DFT results

PET-OMAD-S (machine-learned potential) run on Ti5Ru6 (Immm) finished: average volume per atom = 15 A^3/atom
PET-OMAD-S (machine-learned potential) run on trigonal WVSi2C4 (#156) finished: average volume per atom = 11 A^3/atom
DFT-r2SCAN run on orthorhombic RuCu3Ti2 (#65) finished: Debye characteristic temperature from elastic data = 371.8 K
DFT-r2SCAN run on tetragonal AlCuCoRu (#99) finished: net spin moment = 0.5 μ_B/atom
mBEEF run on rhombohedral ordered AlP0.5As0.5 (#160), -2.4% isotropic strain within the (10-10) plane finished: E(ε) − E(0) = 14.25 meV atom⁻¹, direction-averaged in-plane stress σip (positive for tension) = -4.448 GPa
SevenNet-l3i5 (machine-learned potential) run on tetragonal AuEuTeF (#129) finished: formation energy from the elements = -1.8 eV/atom
MACE-MPA-0 (machine-learned potential) run on tetragonal AlCu2Pt (#123) (remark: without LO-TO splitting) finished: top zone-centre optical mode = 268 cm⁻¹
DFT-r2SCAN run on orthorhombic AgNaF2 (#51) finished: average volume per atom = 14 A^3/atom
DFT-r2SCAN run on cubic PbGe3Te4 (#221) finished: ρ_calc = 6.701 g/cm3, average nearest-neighbor distance ⟨dNN⟩ = 3.071 Å, unit-cell edge length a = 6.143 Å, average nearest-neighbor distance at the 6-coordinate Ge site = 3.071 Å
DFT (LDA) run on trigonal Cd3MgSeTe3 (#156) finished: computed direct gap Eg,dir = 0.406 eV
PET-OMat-S (machine-learned potential) run on tetragonal Al2Ta5W (#115) finished: lowest q = 0 optical phonon frequency ν_opt (minus sign if imaginary) = 80.64 cm⁻¹
PET-OMAD-S (machine-learned potential) run on La4Ga3 (R-3) finished: average volume per atom = 26 A^3/atom